First-principles data

The neutral V_Sr defect in rhombohedral strontium nickel platinum oxide Sr3NiPtO6 (space group No. 167) (44-atom host supercell, chemical potentials taken from the elemental phases) was studied in r2SCAN+rVV10 (remark: doubtful: it includes the strain energy of another functional's geometry), where its E_form equals 7.67 eV.
Within PBEsol, tetragonal Cs3KNa4Se2Te2 (space group No. 107) is found to have a K_0 of 18 GPa.